| crystal | space group | case | theory | remark | specific surface energy [J/m^2] |
|---|---|---|---|---|---|
| cubic zirconium mononitride(001) surface | - | film 15.9 angstroms in thickness | r2SCAN | - | 1.6 |
| ordered Sc0.5Al0.5N(110) surface | P4/mmm | film 17.2 angstroms in thickness | PBEsol | - | 1.1 |
| eta2-AlCu(100) surface | - | film 10.9 angstroms in thickness | PET-OMAD-S (machine-learned potential) | - | 1.7 |
| VNbC2(10-10) surface | R-3m | film 4.4 angstroms in thickness | PBEsol | doubtful: it includes the strain energy of another functional's geometry | 3.8 |